DFT results

Calculations on the (10-10) surface plane of Ni3CoFe2 (space group P-3m1, trigonal) (6.4 Å thick film) with HSE (remark: doubtful: the cells may be in different spin or electronic states, so their differences needn't come from the stated change) yield an E_vac − E_F of 4.3 eV. With r²SCAN, we obtain for the (110) surface plane of CuWTa2 (space group P4/mmm, tetragonal) (9.2 Å thick film) an E_vac − E_F of 4.8 eV. With GGA-PBEsol, we obtain for a (110)-cut slab of RhMnTe (film thickness ~11 Å, plane indexed on the ordered lattice, Ni replacing the outermost Mn atoms) an E_vac − E_F of 4.5 eV. With BEEF-vdW, we obtain for the (110) surface plane of VZr2N2 (space group C2/m, monoclinic) (12.3 Å thick film) an E_vac − E_F of 3.1 eV.